First-principles data

formula	symmetry	theory	remark	energy of mixing from TaC and MoC in the Fm-3m structure [meV/atom]
TaMoC2	No. 123	DFT-r2SCAN	doubtful	-1.662